Crystal & Symmetry & Method & Modulus of rigidity (G) [GPa] & Elastic modulus (E) [GPa] & Poisson's ratio & Mass density [g/cm3] & Bulk modulus (K) [GPa] & A^U & observed \\
\hline
BaNiIn$_2$ & Cmcm & r²SCAN & 24.5 & 62.7 & 0.28 & 6.82 & 44.6 & 0.72 & - \\
Y$_3$Mg$_3$IrCu$_2$ & P$\bar{6}$2m & r²SCAN & 23.6 & 63.6 & 0.35 & 5.71 & 69.8 & 0.21 & - \\
TiSn$_9$O$_{20}$ & C2/m & r²SCAN & 99.9 & 259 & 0.29 & 6.67 & 206 & 1.6 & - \\
Sr$_8$CuGa$_2$ & C2/m & r²SCAN & 11.1 & 27.6 & 0.25 & 3.58 & 17.5 & 1.0 & - \\
alpha-Mn-type Ti$_5$Re$_{24}$ & - & r²SCAN & 99.5 & 271 & 0.36 & 17.7 & 330 & 0.12 & - \\
Y5Fe2Bi & I4/mcm & r²SCAN & 31.7 & 79.6 & 0.26 & 5.99 & 53.4 & 0.42 & - \\
Zr$_2$NiIr$_2$CuAl$_2$ & P$\bar{4}$m2 & r²SCAN & 52.9 & 145 & 0.37 & 10 & 185 & 0.66 & - \\
La$_{10}$Si$_8$N$_3$ & P$\bar{6}$2m & r²SCAN & 45.5 & 112 & 0.23 & 5.47 & 68.6 & 0.19 & - \\
Hf3TiCu2 & P4mm & r²SCAN & 59.0 & 153 & 0.30 & 11.1 & 127 & 0.27 & - \\
Y$_{12}$Co$_6$Pb & Im$\bar{3}$ & r²SCAN & 34.7 & 85.9 & 0.24 & 5.84 & 54.7 & 0.00 & - \\
Ca$_2$ZnZrS$_5$ & Cmc2$_1$ & r²SCAN & 28.9 & 71.1 & 0.23 & 3.41 & 40.1 & 0.92 & - \\
Ba3Ir4In4 & I-43m & r²SCAN & 34.2 & 90.1 & 0.32 & 9.56 & 82.5 & 0.16 & - \\
Ta$_2$Mn & I4/mmm & r²SCAN & 111 & 287 & 0.30 & 14.9 & 236 & 0.16 & - \\
Ba$_4$Y$_2$Cu$_6$O$_{13}$ & Pmmm & r²SCAN & 56.3 & 144 & 0.28 & 6.28 & 101 & 0.81 & - \\
Yb$_2$Zn(SO$_4$)$_2$(TeO$_3$)$_2$ & P$\bar{1}$ & r²SCAN & 26.7 & 66.3 & 0.24 & 5.30 & 36.7 & 1.7 & - \\
Ba$_2$SrCaO$_4$ & P2/m & r²SCAN & 47.1 & 120 & 0.27 & 5.30 & 86.0 & 0.04 & - \\
C$_{17}$H$_{16}$N$_4$ & Pc & r2SCAN+rVV10 & 5.6 & 14.4 & 0.30 & 1.34 & 11.7 & 1.2 & - \\
C15 TiBe$_2$ & - & r²SCAN & 119 & 273 & 0.14 & 3.29 & 128 & 0.04 & density = 3.262 g/cm³ (X-ray density) \\
Y$_2$O$_2$Te & Fddd & r²SCAN & 44.1 & 117 & 0.32 & 5.93 & 109 & 0.60 & - \\
MnVTe$_3$ & P2$_1$/m & r2SCAN+rVV10 & 24.8 & 63.2 & 0.28 & 6.42 & 46.8 & 0.29 & - \\
C9H15CoNO7P2 & Cc & r2SCAN+rVV10 & 13.0 & 34.1 & 0.31 & 1.97 & 27.9 & 1.7 & - \\
double perovskite La$_2$CoFeO$_6$ & R$\bar{3}$ & r2SCAN+U & 82.4 & 214 & 0.30 & 7.01 & 179 & 0.23 & - \\
Sc4PtAu3 & Pmm2 & r²SCAN & 19.5 & 55.2 & 0.42 & 10.2 & 109 & 20 & - \\
Ag & - & r²SCAN & 29.2 & 80.1 & 0.37 & 10.4 & 103 & 1.5 & shear modulus = 30.3 GPa (293 K, isotropic aggregate), Young's modulus = 76 GPa (fcc, annealed), Poisson's ratio = 0.37 (fcc), density = 10490 kg/m³ (>99% pure), bulk modulus = 101 GPa \\